Calculated properties

Calculations on Sc6IrCo5 (Cmmm, orthorhombic) with HSE06 yield a total magnetic moment per atom of 0.1 μB/atom. With r2SCAN, we obtain for the (100) surface of Fe2CoNi3 (Cmmm, orthorhombic) (t_film = 6.9 Å) a total magnetic moment per atom of 1.7 μB/atom.